DFT results

Q: What does phonons at Γ and the response to a field (r2SCAN) give for BaLa2O4 (space group Pnma)?
A: The static permittivity, as AMSET was given it is 28.0 and the polar phonon's effective energy is 54 meV.

Q: What does phonons at Γ and the response to a field (r2SCAN) give for Ba3AlP3 (space group Cmce, no. 64) (temperature: 600, bands: hse06, carriers: holes, doping: 19)?
A: The static permittivity, as AMSET was given it is 20.2 and the polar phonon's effective energy is 27 meV.

Task: estimate the phonons at Γ and the response to a field (r2SCAN) result for Mg2Zn3SeS4 (space group I-4m2).
Answer: static permittivity, as AMSET was given it 7.8 and polar phonon's effective energy 42 meV

Q: What does phonons at Γ and the response to a field (r2SCAN) give for SrGa2S4 (space group Cccm)?
A: The static permittivity, as AMSET was given it is 8.8 and the polar phonon's effective energy is 31 meV.